First-principles data

Compound, System, Theory, Remark, Isotropic ²⁷Al hyperfine coupling a [MHz], Axial ²⁷Al hyperfine coupling b (A∥ = a + 2b) [MHz]
AlN, "defect pair of scandium replacing aluminum and an aluminum vacancy, charge 0, spin 3/2, about Cs symmetry, nucleus: Al with 4 N at 1.88 to 1.89 Å, 1.89 Å from the atom with the most spin, mean of 2 alike", r²SCAN on HSE06 geometries, the isotropic part lacks core polarization, -7.77, 0.42